LAK on r2SCAN geometries predicts that an In atom (bonded to 5 O; to 6 O without the defect; 2.51 Å from the defect) at an O vacancy (charge +2; the missing O was bonded to 1 In, 1 Ga and 2 Zn; nearest metals Zn at 2.2 Å, In at 2.5 Å, Ga at 2.7 Å, Zn at 3.0 Å and In at 3.5 Å) in amorphous InGaZnO4 (cooled at 3 K/ps) (remark: such values missed their lab check, which had only other elements; a learned potential made the glass; includes a lasting rearrangement of the glass) has a ¹¹⁵In quadrupolar coupling constant C_Q of -342 MHz.